the reaction CH3CH* → CH3C* + H* on Al/Ni-terminated NiAl(110) by harmonic transition-state theory on rev-vdW-DF2 (remark: this method missed its lab check on barriers) => log10 of the forward rate constant in s⁻¹ (200 °C) 10.6, log10 of the forward rate constant in s⁻¹ (300 °C) 11.1, log10 of the forward rate constant in s⁻¹ (400 °C) 11.5, log10 of the backward rate constant in s⁻¹ (300 °C, per site at unit coverages) 6.8
diffusion of the pair of substitutional Ge and a vacancy on Si sites along the Σ5 (310)[001] symmetric tilt grain boundary in diamond-cubic Si, charge 0 by DFT-r2SCAN (remark: not checked against measurements; not relaxed in its magnetic state) => migration barrier (along [001]) 2.44 eV, migration barrier in the easiest direction minus the bulk's 1.83 eV, migration barrier in the easiest direction minus the bulk's, plus the segregation energy 0.17 eV